[DFT-PBE] SnGe3Si2N8 (Pm): shortest distance from N to its first shell of neighbours = 1.760 Å, longest distance from N to its first shell of neighbours = 2.024 Å
[DFT-PBE] Al4GaBN6 (Cm): shortest distance from N to its first shell of neighbours = 1.578 Å, longest distance from N to its first shell of neighbours = 1.972 Å
[DFT-PBEsol] Au2AgN (P4/mmm), ε_biax = +1% in the (001) plane, all other strains zero (remark: doubtful): shortest distance from N to its first shell of neighbours = 2.114 Å
[r²SCAN+rVV10] AlB2N3 (C2/m): shortest distance from N to its first shell of neighbours = 1.419 Å, longest distance from N to its first shell of neighbours = 1.510 Å
[DFT-PBE] Al4N3P (Pm): shortest distance from N to its first shell of neighbours = 1.869 Å, longest distance from N to its first shell of neighbours = 2.036 Å
[DFT-PBE] Zn2GeSiN4 (Pc): shortest distance from N to its first shell of neighbours = 1.755 Å, longest distance from N to its first shell of neighbours = 2.083 Å
[DFT-PBEsol] zinc germanium nitride (ZnGeN2) (P3m1), +1.5% biaxial strain parallel to (0001) (remark: doubtful): shortest distance from N to its first shell of neighbours = 1.786 Å
[DFT-PBEsol] AlGa3B2N6 (Cm): shortest distance from N to its first shell of neighbours = 1.543 Å, longest distance from N to its first shell of neighbours = 2.049 Å
[DFT-PBE] InSc3N4 (C2/m): shortest distance from N to its first shell of neighbours = 2.202 Å, longest distance from N to its first shell of neighbours = 2.348 Å
[DFT-PBEsol] Li3NaH8N4 (C2): shortest distance from N to its first shell of neighbours = 1.031 Å, longest distance from N to its first shell of neighbours = 1.033 Å
[rVV10] Pb2SiN2Cl2 (C2/m): shortest distance from N to its first shell of neighbours = 1.636 Å, longest distance from N to its first shell of neighbours = 1.636 Å
[DFT-PBEsol] AlGaIn2Sc4N8 (Cm): shortest distance from N to its first shell of neighbours = 2.096 Å, longest distance from N to its first shell of neighbours = 2.341 Å
[DFT-PBEsol] AlGaIn4N6 (Cm): shortest distance from N to its first shell of neighbours = 1.917 Å, longest distance from N to its first shell of neighbours = 2.172 Å
[DFT-PBEsol] AlGa3N4 (Cm): shortest distance from N to its first shell of neighbours = 1.898 Å, longest distance from N to its first shell of neighbours = 1.960 Å
[DFT-PBE] AlGa3In2N6 (Cm): shortest distance from N to its first shell of neighbours = 1.924 Å, longest distance from N to its first shell of neighbours = 2.191 Å
[DFT-PBEsol] InSc2N3 (C2/m): shortest distance from N to its first shell of neighbours = 2.194 Å, longest distance from N to its first shell of neighbours = 2.340 Å
[DFT-PBEsol] magnesium germanium nitride (MgGeN2) (P3m1) (remark: doubtful): shortest distance from N to its first shell of neighbours = 1.774 Å
[DFT-PBE] HfWMo2N4 (P2/m): shortest distance from N to its first shell of neighbours = 2.182 Å, longest distance from N to its first shell of neighbours = 2.246 Å
[DFT-PBEsol] ScAlN2 (C2/m): shortest distance from N to its first shell of neighbours = 2.052 Å, longest distance from N to its first shell of neighbours = 2.246 Å
[DFT (r2SCAN)] Mo5ZrN6 (C2/m): shortest distance from N to its first shell of neighbours = 2.146 Å, longest distance from N to its first shell of neighbours = 2.280 Å
[DFT-PBEsol] GeSiN2O (Cm): shortest distance from N to its first shell of neighbours = 1.719 Å, longest distance from N to its first shell of neighbours = 1.836 Å
[DFT (LDA)] GeSi5N8 (Pm): shortest distance from N to its first shell of neighbours = 1.713 Å, longest distance from N to its first shell of neighbours = 1.824 Å
[DFT-PBEsol] Mo2NbZrN4 (P2/m): shortest distance from N to its first shell of neighbours = 2.150 Å, longest distance from N to its first shell of neighbours = 2.261 Å
[DFT-PBEsol] Al4GaInN6 (Cm): shortest distance from N to its first shell of neighbours = 1.865 Å, longest distance from N to its first shell of neighbours = 2.113 Å
[DFT-PBE] In3GaN4 (Pm): shortest distance from N to its first shell of neighbours = 1.971 Å, longest distance from N to its first shell of neighbours = 2.227 Å
[DFT-PBEsol] AlGa2BN4 (Pm): shortest distance from N to its first shell of neighbours = 1.570 Å, longest distance from N to its first shell of neighbours = 1.937 Å
[DFT (r2SCAN)] HfZr2Nb2N5 (R3m), +0.8% biaxial strain in the (0001) plane (remark: doubtful: the k-mesh, or the interpolation on it, may be too coarse): shortest distance from N to its first shell of neighbours = 2.218 Å, longest distance from N to its first shell of neighbours = 2.320 Å
[DFT-PBE] TaNb2N3 (C2/m): shortest distance from N to its first shell of neighbours = 2.161 Å, longest distance from N to its first shell of neighbours = 2.290 Å
[DFT-PBE] Zr7C3N4 (C2/m): shortest distance from N to its first shell of neighbours = 2.306 Å, longest distance from N to its first shell of neighbours = 2.350 Å
[DFT-PBEsol] NbTi2Hf2N5 (Cm): shortest distance from N to its first shell of neighbours = 2.088 Å, longest distance from N to its first shell of neighbours = 2.292 Å
[DFT-PBE] Al3Ga2InN6 (Cm): shortest distance from N to its first shell of neighbours = 1.881 Å, longest distance from N to its first shell of neighbours = 2.136 Å
[DFT-PBEsol] Ge3Si3N8 (Pm): shortest distance from N to its first shell of neighbours = 1.731 Å, longest distance from N to its first shell of neighbours = 1.869 Å